First-principles data

1. Ti2W2C3 in R-3m, (10-17) surface: r²SCAN γ$_{surf}$ 1.90 J m⁻²